Calculated properties

SevenNet-0 (machine-learned potential) run on Rb2AgCl (space group Cmcm) finished: mean atomic volume = 43 Å³/atom
PBEsol run on rubidium gallium hafnium oxide (RbGaHf2O6) (space group P4/mmm) finished: CBM effective mass = 0.44 m0